Calculated properties

- Zr₃Si₃N₈ in R3, #146: DFT-PBE mass density 4.634 g cm⁻³, average nearest-neighbor distance 1.814 Å, lattice constant a 9.299 Å, c 6.747 Å, mean distance d_avg of the 4 nearest atoms from the Zr site 2.109 Å
- Zn₂MgO₃ in Cm, #8, Cm order with 50% unlike pairs: DFT (LDA) mass density 4.928 g cm⁻³, average nearest-neighbor distance 1.944 Å, lattice constant a 11.62 Å, lattice constant b 3.219 Å, c 7.554 Å, lattice parameter β (conventional cell) 104.4 °